First-principles data

a β-(AlₓGa₁₋ₓ)₂O₃ (x = 0.75)/β-(AlₓGa₁₋ₓ)₂O₃ (x = 0.25) heterostructure, (010) orientation, at the in-plane lattice constant of β-Al₀.₅Ga₁.₅O₃ was studied in a dielectric-dependent hybrid+SOC (remark: this method failed a lab check: barrier for holes), where its hole barrier from the first layer into the second equals -0.192 eV.